compound	space group	system	method	remark	E_vac − E_VBM [eV]
tetragonal K1 O4 Rb2 Tc1(100) surface	I4̄, tetragonal	9.5 Å film	DFT (PBEsol)	-	2.87
tetragonal Cl1 Li1(101) surface	P4₂/mnm, tetragonal	10.1 Å film	r2SCAN meta-GGA	-	7.69
monoclinic As1 B4 N1 P2(010) surface	Cm, monoclinic	6.1 Å film	r2SCAN meta-GGA	-	5.84
rhombohedral Ge4 S4 Sn1 Te1(112̄0) surface	R3m, rhombohedral	3.9 Å film	r2SCAN meta-GGA	-	5.12
Cs4BeP2	R-3m	(10-10) surface, 8.6 Å film	r2SCAN meta-GGA	-	1.39
wurtzite AlP	P63mc	(11-20) surface, 11.6 Å film	DFT-LDA	-	5.90
tetragonal O2 Ta1(110) surface	I4₁/a, tetragonal	6.8 Å film	DFT (PBEsol)	-	4.29
Ba2 In1 P1 Pb1	-	film, in (010) orientation,, about 10 Å thick (on the ordered crystal's own axes)	HSE06 hybrid DFT	doubtful: this k-mesh is coarse for a metal	3.41
rhombohedral H2 S2 Se1 Th2	R3̄m, rhombohedral	two-dimensional crystal, 2 layers	optB86b-vdW	-	7.24
tetragonal Ag1 B1 Ge1 O4(100) surface	I4̄, tetragonal	4.9 Å film	DFT (PBEsol)	-	5.40
Pb5Se4Te	Immm	(010) surface, 9.3 Å film	r2SCAN meta-GGA	-	4.64
rhombohedral Mg1 Pb3 S2 Se2(112̄0) surface	R3m, rhombohedral	4.1 Å film	r2SCAN meta-GGA	-	5.32
monoclinic Cd1 H1 Rb2 Sb1(010) surface	P2₁/m, monoclinic	4.7 Å film	r2SCAN+SOC	-	2.61
tetragonal Ca1 S3 Sn2(110) surface	I4/mmm, tetragonal	11.4 Å film	optB88-vdW	-	4.42
Lu2Te3	Fddd	(001) surface, 12.6 Å film	SOGGA	-	4.95
trigonal Br6 Cs1 Mn1 Sc1(112̄0) surface	P312, trigonal	10.2 Å film	HISS	-	7.48
tetragonal As4 Cd2 Ge1 Sn1(100) surface	I4̄, tetragonal	12.0 Å film	DFT (PBEsol)	-	4.76
HfPt4S2Se8	Cm	sheet, 2 layers	r2SCAN meta-GGA	doubtful	5.44
SrSn2Se3	-	(010) film, about 11 Å thick (on the ordered crystal's own axes)	WC	-	4.39
Bi1 Na3 Sb2 Sr3	-	film, in (101̄0) orientation,, about 14 Å thick (on the ordered crystal's own axes), with Eu for the outermost Sr	HISS	-	3.27
triclinic F1 In1 O3 Se1(001) surface	P1̄, triclinic	13.1 Å film	WC	-	6.81
cubic At1 H4 N1(110) surface	P4̄3m, cubic	9.2 Å film	HISS	-	5.64
tetragonal Cd2 Ge1 P4 Sn1(100) surface	I4̄, tetragonal	5.8 Å film	DFT (PBEsol)	-	4.86
orthorhombic Cd1 S2 Zn1(100) surface	Pna2₁, orthorhombic	10.2 Å film	DFT (PBEsol)	-	5.95